DFT results

compound  symmetry  theory  m_e* [m_e]
Na3NdAc2Te6  C2/m  r²SCAN+rVV10  0.47
C17H15ClO2  P21  r²SCAN+rVV10  7.00
C10H12F6NO2P  P-1  r²SCAN+rVV10  5.00
Tl3InF6  Fm-3m  DFT (r2SCAN)  0.72
C6H16In2N2Se5  C2/c  r²SCAN+rVV10  0.97
Fr2KInF6  Fm-3m  DFT (r2SCAN)  0.47
C6H8KN5O2  C2/c  r²SCAN+rVV10  9.70
Rb2AsI5  I4mm  r²SCAN+rVV10  0.55
Ag2NiTi2S6  P-31m  DFT (r2SCAN)  1.90
Ca3La2UP6  C2/m  r²SCAN+rVV10  7.90
PtSO4  P42/m  DFT (r2SCAN)  6.90
CsWBr6  R3m  r²SCAN+U+rVV10  2.50